Calculated properties

4H-SiC, Si-Si pair (Si<sub>C</sub>–Si<sub>C</sub>), 4H polytype, charge +1, spin 1/2, on the hexagonal site of C and the hexagonal site of C, about Cs symmetry, nucleus: Si with 4 C at 1.86 to 1.89 Å, 3.75 Å from the atom with the most spin, mean of 2 alike; PBEsol on HSE06 geometries (remark: the isotropic part lacks core polarization); ²⁹Si isotropic hyperfine coupling constant: -3.06 MHz; anisotropic HF interaction constant b for ²⁹Si (defined by A∥ = a + 2b): -0.68 MHz
diamond cubic Si in Fd-3m, no. 227, Na-Pt pair (Na<sub>i</sub>–Pt<sub>Si</sub>), charge 0, spin 1/2, about C1 symmetry, nucleus: Si with 1 Pt at 2.33 Å and 3 Si at 2.33 to 2.38 Å, 2.33 Å from the atom with the most spin; PBEsol on HSE06 geometries (remark: the ground state is unsure; the isotropic part lacks core polarization); ²⁹Si isotropic hyperfine coupling constant: -30.2 MHz; anisotropic HF interaction constant b for ²⁹Si (defined by A∥ = a + 2b): -12.4 MHz